r2SCAN+rVV10 predicts that rhombohedral TiSnCl₆ in R3̄, rhombohedral has a net magnetic moment of 0.00 μB per atom. r2SCAN+rVV10 predicts that AgRhS2 in P3m1 has a net magnetic moment of 0.00 μB per atom. r2SCAN meta-GGA gives trigonal Cs₂Sr₂SbAsO₆ in P3̄, trigonal a net magnetic moment of 0.00 μB per atom. r2SCAN meta-GGA predicts that Sr2AgN in Cmcm has a net magnetic moment of 0.00 μB per atom.